DFT results

Compound  Space group  Case  Theory  Remark  Result
aqueous cleavage of the Si-N bond of SiF2-NH in the ring SiF2NH(SiH2NH)2 (a cluster model of silicon nitride) by water  -  3 additional explicit water molecules, pure water, associative pathway, not the lowest one found  ωB97M-V/SMD//B3LYP-D4  this method missed its lab check; ωB97M-V's Si-N barriers are far below those from measured etch rates  ΔG‡ at 25 °C (maximum rise in G from the reactants or any prior minimum) 57.0 kJ mol⁻¹
Ge-doped monoclinic Hf₀.₅Zr₀.₅O₂ (P21/c) with 6.25% of cation sites doped and uncompensated O vacancies on 3.12% of O sites  -  zero external stress, random alloy modelled by one Hf₁₅Zr₁₅Ge₂O₆₂ SQS  DFT (r2SCAN)  not checked against measurements  pseudocubic lattice parameter, shortest axis 5.135 angstrom; median of the three pseudocubic lattice parameters 5.190 angstrom; length of the longest pseudocubic cell edge 5.329 angstrom
low-density a-InGaZnO₄ model with ρ = 4.75 g·cm⁻³  -  H atom (of a hydroxyl; nearest O at 0.977 and 1.97 Å; its O has In at 2.08 Å (which has 4 O), In at 2.18 Å (6 O)) at interstitial H (charge -1; as a hydroxyl; nearest metals In at 2.6 Å, Zn at 2.7 Å, In at 2.7 Å, Ga at 3.0 Å and Ga at 3.1 Å)  HSE06 on r²SCAN geometries  such values missed their lab check, which had only other elements; a learned potential made the glass; metals trap two of the electrons, and in HSE06 such forms are almost never as stable as charge +1  electric quadrupole coupling constant C_Q of the ²H nucleus 0.258 MHz; quadrupole asymmetry parameter η 0.07
isolated system of one neutral beryllium atom and one neutral neon atom  -  spin treatment: unrestricted, state: lowest found  scalar-relativistic r²SCAN  -  expectation value of the S² operator with the atoms 1.2 Å apart 0.00; expectation value of the S² operator with the atoms 1.3 Å apart 0.00; expectation value of the S² operator with the atoms 1.4 Å apart 0.00; expectation value of the S² operator with the atoms 1.5 Å apart 0.00; expectation value of the S² operator with the atoms 1.6 Å apart 0.00; expectation value of the S² operator with the atoms 1.8 Å apart 0.00
amorphous In-Zn oxide (In:Zn = 1:1)  -  In atom (with a share of the trapped electrons; neighbours O at 2.25, 2.26, 2.31, 2.33 and 2.50 Å; nearest metal Zn at 3.04 Å; 2.6 Å from the defect) at interstitial H (charge -1; as a hydroxyl; nearest metals In at 2.6 Å, Zn at 2.6 Å, In at 2.6 Å, Zn at 2.7 Å and In at 2.9 Å)  DFT (r2SCAN)  not checked against measurements; a learned potential made the glass; it may ionize in a larger cell; metals trap two of the electrons, and in HSE06 such forms are almost never as stable as charge +1; without the cell's charged background, about 0.2 eV higher per unit of positive charge; with the core hole its sign may differ  initial-state ΔBE(In 1s) vs. the In mean in the defect-free film 0.42 eV; initial-state chemical shift of the In 1s XPS binding energy from the same atom's defect-free value 0.30 eV
Si dangling bond with two Si and one O back bonds near the interface of Si(001) with a HfO₂/SiO₂ stack  -  0.6 Å into the Si from interface 1, the upper (001) face of Si against SiO2, total charge 0, reaction: Si• + H2O → Si-OH + H  LC-ωPBE  one path at one site in one model; the molecule starts bonded to another atom; the released atom ends up bonded, not free; an end point may not be fully relaxed; not checked against measurements  ΔE_IS vs. DB⁰ + H₂O(g) -1.50 eV
tantalum disilicide (TaSi₂)  P6₂22  F bound to the Si vacancy, F coordination: 1 Si + 1 Ta, incl. E_f(V_Si) vs. elemental Si, F source: HF, H₂ released  RPBE on rescaled r²SCAN geometries  not checked against measurements  solution energy without ZPE correction 3.24 eV; zero-point-corrected dissolution energy (zero-point term from r²SCAN) 3.18 eV
gaseous RuI(CO)  -  name: carbonyliodoruthenium  ωB97M-V//ωB97X-D3(BJ)  a ground state's spin is unsure  relative electronic energy of the doublet state (quartet = 0) 0.04 eV
Ir_Ta in a-Ta₃₆Si₁₄N₅₀  -  site average  PBEsol on r²SCAN geometries  not checked against measurements; a learned potential made the glass; some hops end in hardly any well; some hops differ from the host atom's; only 1 site gave a value; sites were chosen for an easy hop of the host's atom  activation energy of the vacancy hop relative to that of Ta itself (difference in barriers minus vacancy binding) 0.86 eV
amorphous TiO2 with 4.1 OH per nm²  -  tetrakis(dimethylamido)titanium adsorbed on a full inhibitor layer of aniline (bound by aniline + OH* → C6H6N* + H2O; 2.7 per nm²), 1.46 nm² cell  transition-state theory on rev-vdW-DF2//r²SCAN+rVV10  not checked against measurements; it binds more strongly between the inhibitors; one patch of a glass that a learned potential made; rates may be too high at low temperature; with estimated vibrations  Arrhenius activation energy of molecular desorption at 250 °C 0.91 eV; log10 k_des (k_des in s⁻¹) for desorption of the intact molecule at 150 °C 7.9; log10 k_des (k_des in s⁻¹) for desorption of the intact molecule at 250 °C 10.0; log10 k_des (k_des in s⁻¹) for desorption of the intact molecule at 350 °C 11.4
the gas-phase protolysis TiBr4 + CH3CH(CH3)OH → Ti(CH3CH(CH3)O)Br3 + HBr  -  -  ωB97X-D3(BJ)  -  entropy change from separated reactants to the transition state on the singlet potential energy surface at 298 K and 1 bar -165.4 J/(mol K); ZPE contribution to ΔH‡ relative to the separated reactants on the singlet surface -12.5 kJ mol⁻¹
Si(110) with H termination away from the reaction site  -  reaction SiH2Cl2(g) → SiHCl2* + H* (dissociative adsorption) at two bonded surface atoms (bare Si and bare Si), slab model with a 1.25 nm² lateral cell  transition-state theory on r²SCAN+rVV10  this method missed its lab check on barriers  lg(k/s⁻¹), adsorbed state → TS, at 800 °C 10.4; lg(k/s⁻¹), adsorbed state → TS, at 1000 °C 10.6
gaseous Hf(NHMe)(OMe)3  -  name: trimethoxo(methylamido)hafnium  ωB97M-V without VV10//ωB97X-D3(BJ)  not checked against measurements  static electronic polarizability (α_xx + α_yy + α_zz)/3 17.3 Å3
OH-terminated amorphous SiO₂ (4.1 OH nm⁻²)  -  reaction C2H3O2* + H2O → AcOH + OH* at a full inhibitor layer of acetic acid (bound by AcOH + OH* → C2H3O2* + H2O; 3.4 per nm²), 1.45 nm² of surface per supercell  HSE06-D3(BJ)//r²SCAN+rVV10  r2SCAN+rVV10 missed its lab check on layers' densities and losses; one patch of a glass that a learned potential made; the slab has a lower form  reaction energy with the products still adsorbed, referenced to the separated reactants -0.50 eV; ΔE_r for non-interacting reactants going to non-interacting products 0.15 eV; by-product desorption energy 0.65 eV
gas-phase dissociation Ir(allyl)⁺ → Ir + allyl⁺  -  -  ωB97M-V//ωB97X-D3(BJ)  not checked against measurements; unsure, as CCSD(T) disagrees; includes a large, rough spin-orbit shift  energy change on dissociation at 0 K 4.07 eV
reaction Mo(N(CH3)2)N* + H* → MoN* + HN(CH3)2* on Mo/N-terminated β-Mo2N(001)  -  -  optB88-vdW//rev-vdW-DF2  this method puts whole depositions too far uphill  ΔE_rxn (species adsorbed separately) 0.75 eV
the gas-phase dissociative electron attachment e⁻ + AlH(OH)2 → Al(OH)2 + H⁻  -  -  ωB97M-V//ωB97X-D3(BJ)  not checked against measurements  thermochemical onset at 0 K 2.96 eV
surface reaction Ni(CH₃CH(CH₃)NCHCNCH(CH₃)CH₃)(ads) → Ni(ads) + CH₃CH(CH₃)NCHCNCH(CH₃)CH₃(ads) on NiSi₂(111) (Si termination)  -  -  rev-vdW-DF2  this method puts whole depositions too far uphill  ΔE_rxn (species adsorbed separately) -0.27 eV
aqueous cleavage of the Ge-Si bond of GeH-Si at a corner of a ten-atom cage cut from silicon and capped with H, as on a (111) face, with Si elsewhere (a cluster model of SiGe) by F⁻  -  explicit solvation by 3 extra waters, 1 molar etchant, direct channel, not via an adduct  ωB97M-V/SMD//B3LYP-D4  this method missed its lab check; ωB97M-V's barriers for Ge and SiGe are far above those from measured etch rates  ΔG‡ at 25 °C (maximum rise in G from the reactants or any prior minimum) 169.2 kJ mol⁻¹; base-10 logarithm of the per-bond Eyring rate in s⁻¹ at 25 °C and an etchant concentration of 1 mol L⁻¹ -16.8; log_10 of the second-order transition-state theory rate constant per bond in M⁻¹ s⁻¹ (25 °C, dilute limit) -16.8
indium zinc oxide (amorphous, 1 In per 3 Zn)  -  O atom (bonded to 1 In and 4 Zn; 3.61 Å from the defect) at an O vacancy (charge 0; the missing O was bonded to 1 In and 3 Zn; nearest metals Zn at 1.8 Å, Zn at 1.8 Å, Zn at 1.8 Å, In at 2.2 Å and Zn at 3.1 Å)  LAK on r²SCAN geometries  such values missed their lab check; a learned potential made the glass; includes a lasting rearrangement of the glass  ¹⁷O quadrupole coupling constant (C_Q) 2.37 MHz
the reaction Rh(CH2CHCH2)3(g) + 9 NH3(g) → Rh(s) + 9 HCN(g) + 33/2 H2(g)  -  -  rev-vdW-DF2  this method missed its lab check, putting depositions too far uphill  reaction energy without zero-point or thermal corrections 18.46 eV; Gibbs free energy change at 200 °C for gaseous reactants and products each at 1 bar 5.01 eV; Gibbs free energy change at 300 °C for gaseous reactants and products each at 1 bar 2.97 eV; Gibbs free energy change at 400 °C for gaseous reactants and products each at 1 bar 0.90 eV
α-gallium nitride  -  Pt on the Ga site (Pt_Ga), charge 0, spin 3/2, about C3v symmetry, nucleus: Pt with 4 N at 2.09 to 2.10 Å, part of the defect and with the most spin  hybrid DFT (HSE06)  transition-metal guests' couplings missed their lab check; much of the isotropic part may be the PAW potential's error; the orbital term is left out, and may be large  smallest-magnitude principal value of the ¹⁹⁵Pt hyperfine tensor -1002 MHz; principal component of A(¹⁹⁵Pt) with the middle absolute value -1008 MHz; largest-magnitude principal ¹⁹⁵Pt HFCC -1008 MHz; core-polarization part of the isotropic ¹⁹⁵Pt hyperfine coupling -882 MHz
AlH₂I* → AlHI* + H* on the Al-terminated Al₃Ti(110) surface  -  -  harmonic transition-state theory on r²SCAN+rVV10//rev-vdW-DF2  the same calculation in rev-vdW-DF2 missed its lab check on barriers  log10 k_f(200 °C) in s⁻¹ 9.3; log10 k_f(300 °C) in s⁻¹ 10.0; log10 k_f(400 °C) in s⁻¹ 10.6; common logarithm of the rate constant of the back reaction in s⁻¹ per site, at 300 °C and unit coverages 10.3; log10 of the reaction probability per incident gas molecule at 300 °C 0.0
acid–base equilibrium [V(OH)(H₂O)₅]²⁺ ⇌ H⁺ + [V(OH)₂(H₂O)₄]⁺ in aqueous medium  -  -  PBE0-D3(BJ)/SMD//B3LYP-D4 with 12 explicit outer waters  the same calculation in ωB97M-V/SMD missed its lab check; the method's mean absolute error on like measurements is 2.2 log units  −log₁₀ K_a (T = 25 °C) 2.6